Computed values

Fe substituting for Mn (site 1 of 3) in MnGa (R-3m) (1 in 13) was studied in HSE06, where its mean density of states in a window of roughly ±0.4 eV centred on EF equals 0.407 states/eV per atom, its spin polarisation in the vicinity of the Fermi level equals -46.66 %, its total magnetization of the cell equals 44.55 μB and its maximum local spin moment equals 3.796 μB.
Within r2SCAN, vanadium on the niobium site in TaNbWCo9 (No. 5) (site fraction 1/4) is found to have a mean density of states in a window of roughly ±0.4 eV centred on EF of 0.764 states/eV per atom.
MnNi2Zn (No. 225) was studied in r²SCAN+rVV10, where its mean density of states in a window of roughly ±0.4 eV centred on EF equals 0.343 states/eV per atom, its spin polarisation in the vicinity of the Fermi level equals -9.21 % and its maximum local spin moment equals 3.711 μB.
Within r2SCAN, a neutral tellurium monovacancy (8-fold site) in Ni6AlTe2 (No. 8) (supercell of 36 atoms) is found to have a mean density of states in a window of roughly ±0.4 eV centred on EF of 0.861 states/eV per atom.
Ta2NbSi3C6 (No. 156) was studied in r2SCAN, where its mean density of states in a window of roughly ±0.4 eV centred on EF equals 0.201 states/eV per atom.
Within vdW-DF-C09, Au14ZnIn (No. 123) is found to have a mean density of states in a window of roughly ±0.4 eV centred on EF of 0.311 states/eV per atom.
La2Au4Ga3Sb (P-4m2) was studied in vdW-DF2, where its mean density of states in a window of roughly ±0.4 eV centred on EF equals 0.516 states/eV per atom.
Within PBEsol, tantalum on the hafnium site in HfRu3C (No. 221) (site fraction 1/8) is found to have a mean density of states in a window of roughly ±0.4 eV centred on EF of 0.317 states/eV per atom.
Within optB88-vdW, HfTiMoCu (No. 99) is found to have a mean density of states in a window of roughly ±0.4 eV centred on EF of 0.905 states/eV per atom.
Calcium on the magnesium site (site 1 of 4) in Mg9In2Al (No. 123) (site fraction 1/36) was studied in LDA, where its mean density of states in a window of roughly ±0.4 eV centred on EF equals 0.410 states/eV per atom.
Zn substituting for In in D019 Ti3In (P63/mmc) (1 in 6) was studied in HSE12s, where its mean density of states in a window of roughly ±0.4 eV centred on EF equals 0.802 states/eV per atom.
Within PBEsol, a neutral Al-on-Mn antisite in LaMn4Al8 (I4/mmm) (26-atom cell) (remark: not the ground state) is found to have a mean density of states in a window of roughly ±0.4 eV centred on EF of 0.687 states/eV per atom, a spin polarisation in the vicinity of the Fermi level of -13.80 %, a total magnetization of the cell of 13.14 μB and a maximum local spin moment of 2.091 μB.